Within rSCAN, Co<sub>4</sub>MoTa (P-3m1) is found to have a density of states within about 0.4 eV of the Fermi level of 1.161 states/eV per atom, a spin polarisation near the Fermi level of -26.52 % and a largest spin moment on one atom of 1.783 μB.